Calculated properties

When indium(II) sulfide(010) [Pnnm] (film 21.4 angstroms in thickness) is calculated with PBE, the surface formation energy is 0.76 J/m2.